{"formula": "Ba2Ti5O9", "sg": "P4/mmm", "xc": "r2SCAN", "remark": "the magnetic order is undecided", "magnetic moment [μB/atom]": 0.0}
{"formula": "Sc2Zn2In intermetallic", "sg": "P4/mbm", "case": "(211) surface", "xc": "r2SCAN", "surface energy [J/m2]": 1.4}
{"formula": "CeNiRh2B", "sg": "P4mm", "xc": "r2SCAN", "magnetic moment [μB/atom]": 0.0}
{"formula": "Mo7TeF48", "sg": "Im-3m", "xc": "HSE06+D3", "formation energy [eV/atom]": -2.4}